Simulation summary

Ge-doped cubic SrTiO<sub>3</sub> (Pm-3m) with 12.5% of the Ti sites substituted (2.1×10²¹ cm⁻³), regularly spaced neutral dopants, constrained to the pristine r2SCAN cell, no SO coupling by LAK on r²SCAN geometries (remark: not checked against measurements) -> dopant scattering potential for electrons (rms matrix element times cell volume, between states 0.80 Å⁻¹ apart and 0.09 eV from the band edge) 81 eV Å³
amorphous GaZnO_x (Ga/Zn = 1/1), O atom (of a hydroxyl; neighbours Zn at 1.99 Å (which has 4 O), Zn at 2.01 Å (4 O), Zn at 2.18 Å (3 O); H at 0.992 Å; 0.99 Å from the defect) at interstitial H (charge -1; as a hydroxyl; nearest metals Zn at 2.3 Å, Zn at 2.5 Å, Zn at 2.6 Å, Zn at 2.6 Å and Ga at 2.8 Å) by HSE06 on r²SCAN geometries (remark: such values missed their lab check; a learned potential made the glass; metals trap two of the electrons; the sign means little, as η is near 1) -> quadrupole coupling C_Q of ¹⁷O 4.42 MHz, field-gradient asymmetry η 0.93
Al<sub>3</sub>Sc (scandium trialuminide) in Pm-3m, randomly distributed substitutional Mg on Al sites, 16% of Al sites, equivalent to 12.0 per 100 total lattice sites by DFT-PBEsol -> density 2.94 g/cm³, volume change from the perfect crystal with as many sites (uncertain by 0.5 points or more) 4.0 %
beta-Ga2O3 in C2/m, Ca on Ga's site next to Fe on Ga's site, charge +1, spin 3/2, on the Ga site with 6 O at a mean 2.00 Å and the Ga site with 6 O at a mean 2.00 Å, about C1 symmetry, nucleus: O with 1 Fe at 1.87 Å and 2 Ga at 1.89 to 1.93 Å, 1.87 Å from the atom with the most spin by r²SCAN on HSE06 geometries (remark: the ground state is unsure) -> quadrupole coupling eQVzz/h of ¹⁷O 6.79 MHz, net spin on the atom (in its Voronoi cell) 0.071 electrons